When GaAg₂Y (P6₃/mmc) is calculated with r2SCAN, the number of electrons in occupied 4p states per Ga atom is 2.7 and the occupied Ga 4p band center relative to the Fermi level is -2.49 eV. When Pb₃As₂Te₂S₄ (R-3m) is calculated with r2SCAN+rVV10, the number of electrons in occupied 5s states per Te atom is 1.9, the normalized first moment of the occupied Te 5s projected density of states about the VBM is -11.22 eV, the number of electrons in occupied 5p states per Te atom is 4.1, the normalized first moment of the occupied Te 5p projected density of states about the VBM is -2.85 eV, the number of electrons in occupied 3p states per S atom is 4.6 and the normalized first moment of the occupied S 3p projected density of states about the VBM is -2.85 eV. We ran r2SCAN+rVV10 on IrSbBr6 (C2) and found that its number of electrons in occupied 5d states per Ir atom is 7.6, its normalized first moment of the occupied Ir 5d projected density of states about the VBM is -2.66 eV, its number of electrons in occupied 5s states per Sb atom is 2.0, its normalized first moment of the occupied Sb 5s projected density of states about the VBM is -8.39 eV, its number of electrons in occupied 5p states per Sb atom is 2.1 and its number of electrons in occupied 4p states per Br atom is 5.2. We ran r2SCAN on InAu₂Ba₂ (Cmmm) and found that its number of electrons in occupied 5p states per Ba atom is 6.0, its occupied Ba 5p band center relative to the Fermi level is -14.03 eV, its number of electrons in occupied 5d states per Au atom is 9.8, its occupied Au 5d band center relative to the Fermi level is -4.61 eV, its number of electrons in occupied 5s states per In atom is 1.7 and its occupied In 5s band center relative to the Fermi level is -5.10 eV. When AgCaSeBr (R-3m) is calculated with r2SCAN+rVV10, the number of electrons in occupied 4d states per Ag atom is 9.9, the normalized first moment of the occupied Ag 4d projected density of states about the VBM is -3.24 eV, the number of electrons in occupied 4p states per Se atom is 5.2, the normalized first moment of the occupied Se 4p projected density of states about the VBM is -2.26 eV, the number of electrons in occupied 4p states per Br atom is 5.7 and the normalized first moment of the occupied Br 4p projected density of states about the VBM is -2.64 eV. When TiCs₂Ge₃O₉ (P6₃/m) is calculated with r2SCAN, the number of electrons in occupied 4p states per Ge atom is 1.0, the normalized first moment of the occupied Ge 4p projected density of states about the VBM is -4.02 eV, the number of electrons in occupied 2p states per O atom is 5.0 and the normalized first moment of the occupied O 2p projected density of states about the VBM is -2.09 eV. We ran r2SCAN on NiCrP (Pnma) and found that its number of electrons in occupied 3d states per Cr atom is 5.1, its occupied Cr 3d band center relative to the Fermi level is -2.32 eV, its number of electrons in occupied 3d states per Ni atom is 8.8, its occupied Ni 3d band center relative to the Fermi level is -2.74 eV, its number of electrons in occupied 3p states per P atom is 3.9 and its occupied P 3p band center relative to the Fermi level is -5.50 eV. We ran r2SCAN on PtRhMg₂ (Fm-3m) and found that its number of electrons in occupied 4d states per Rh atom is 8.9, its occupied Rh 4d band center relative to the Fermi level is -1.81 eV, its number of electrons in occupied 5d states per Pt atom is 9.4 and its occupied Pt 5d band center relative to the Fermi level is -3.15 eV. When RhNi₄Fe₃ (Pmma) is calculated with r2SCAN, the number of electrons in occupied 3d states per Fe atom is 6.6, the occupied Fe 3d band center relative to the Fermi level is -3.15 eV, the number of electrons in occupied 3d states per Ni atom is 8.8, the occupied Ni 3d band center relative to the Fermi level is -2.27 eV, the number of electrons in occupied 4d states per Rh atom is 8.4 and the occupied Rh 4d band center relative to the Fermi level is -3.21 eV. We ran r2SCAN on ZrRb₆F₁₂ (R-3) and found that its number of electrons in occupied 4p states per Rb atom is 6.0, its occupied Rb 4p band center relative to the Fermi level is -7.99 eV, its number of electrons in occupied 4d states per Zr atom is 1.5, its occupied Zr 4d band center relative to the Fermi level is -4.05 eV, its number of electrons in occupied 2p states per F atom is 5.6 and its occupied F 2p band center relative to the Fermi level is -2.37 eV. We ran r2SCAN on SnGaPd₃ (P2₁/m) and found that its number of electrons in occupied 5s states per Sn atom is 1.4, its occupied Sn 5s band center relative to the Fermi level is -7.81 eV, its number of electrons in occupied 5p states per Sn atom is 2.5 and its occupied Sn 5p band center relative to the Fermi level is -3.94 eV. When ScCu₂Se₃ (C2/m) is calculated with r2SCAN, the number of electrons in occupied 3d states per Cu atom is 9.7, the occupied Cu 3d band center relative to the Fermi level is -2.34 eV, the number of electrons in occupied 3d states per Sc atom is 1.7, the number of electrons in occupied 4p states per Se atom is 4.7 and the occupied Se 4p band center relative to the Fermi level is -2.89 eV. When NH₄Zr₂P₃O₁₂ (R3c) is calculated with r2SCAN, the number of electrons in occupied 3p states per P atom is 1.0, the normalized first moment of the occupied P 3p projected density of states about the VBM is -4.97 eV, the number of electrons in occupied 2p states per O atom is 5.0 and the normalized first moment of the occupied O 2p projected density of states about the VBM is -2.63 eV. We ran r2SCAN+U on VMnSbO₆ (Pbcn) and found that its number of electrons in occupied 5p states per Sb atom is 1.0, its normalized first moment of the occupied Sb 5p projected density of states about the VBM is -6.34 eV, its number of electrons in occupied 2p states per O atom is 5.0 and its normalized first moment of the occupied O 2p projected density of states about the VBM is -4.02 eV. When Cs8Au3Cl4F (R-3m) is calculated with r2SCAN+rVV10, the number of electrons in occupied 5p states per Cs atom is 6.0, the normalized first moment of the occupied Cs 5p projected density of states about the VBM is -7.32 eV, the number of electrons in occupied 5d states per Au atom is 10, the normalized first moment of the occupied Au 5d projected density of states about the VBM is -1.23 eV, the number of electrons in occupied 3p states per Cl atom is 5.8 and the normalized first moment of the occupied Cl 3p projected density of states about the VBM is -1.73 eV. We ran r2SCAN on Al₅Pt₃La₂ (Cmc2₁) and found that its number of electrons in occupied 3p states per Al atom is 2.1 and its occupied Al 3p band center relative to the Fermi level is -3.25 eV. When CaLa12Ni6 (Im-3) is calculated with r2SCAN, the number of electrons in occupied 5d states per La atom is 2.3, the occupied La 5d band center relative to the Fermi level is -1.44 eV, the number of electrons in occupied 4f states per La atom is 0.1, the occupied La 4f band center relative to the Fermi level is -1.42 eV, the number of electrons in occupied 3d states per Ni atom is 8.8 and the occupied Ni 3d band center relative to the Fermi level is -2.11 eV. We ran r2SCAN on Ti₂HfBa₃O₉ (P-3m1) and found that its number of electrons in occupied 2p states per O atom is 5.1 and its normalized first moment of the occupied O 2p projected density of states about the VBM is -1.92 eV. We ran r2SCAN on Sr2BiInO6 (P21/c) and found that its number of electrons in occupied 6s states per Bi atom is 1.0, its normalized first moment of the occupied Bi 6s projected density of states about the VBM is -8.32 eV, its number of electrons in occupied 6p states per Bi atom is 1.1, its normalized first moment of the occupied Bi 6p projected density of states about the VBM is -3.55 eV, its number of electrons in occupied 5s states per In atom is 0.6 and its normalized first moment of the occupied In 5s projected density of states about the VBM is -4.89 eV. We ran r2SCAN+rVV10 on Ga₂CuAgTe₂Se₂ (C2) and found that its number of electrons in occupied 4d states per Ag atom is 9.9, its normalized first moment of the occupied Ag 4d projected density of states about the VBM is -3.91 eV, its number of electrons in occupied 3d states per Cu atom is 9.8, its normalized first moment of the occupied Cu 3d projected density of states about the VBM is -1.91 eV, its number of electrons in occupied 4s states per Ga atom is 1.1 and its normalized first moment of the occupied Ga 4s projected density of states about the VBM is -7.48 eV. We ran r2SCAN on GaCoLa (C2/m) and found that its number of electrons in occupied 4s states per Ga atom is 1.2, its occupied Ga 4s band center relative to the Fermi level is -6.44 eV, its number of electrons in occupied 4p states per Ga atom is 2.2 and its occupied Ga 4p band center relative to the Fermi level is -2.10 eV. We ran r2SCAN on Sn₂Pd₃Ni (Ibam) and found that its number of electrons in occupied 5p states per Sn atom is 2.7 and its occupied Sn 5p band center relative to the Fermi level is -4.04 eV. We ran r2SCAN+rVV10 on Pu₂UNa₂S₆ (C2/m) and found that its number of electrons in occupied 6d states per U atom is 2.3, its number of electrons in occupied 5f states per U atom is 2.8, its normalized first moment of the occupied U 5f projected density of states about the VBM is -1.28 eV, its number of electrons in occupied 6d states per Pu atom is 2.0, its number of electrons in occupied 5f states per Pu atom is 5.3 and its normalized first moment of the occupied Pu 5f projected density of states about the VBM is -0.98 eV. When Ag₄Sc (I4/mmm) is calculated with r2SCAN, the number of electrons in occupied 3d states per Sc atom is 1.9, the occupied Sc 3d band center relative to the Fermi level is -2.13 eV, the number of electrons in occupied 4d states per Ag atom is 9.8 and the occupied Ag 4d band center relative to the Fermi level is -5.10 eV.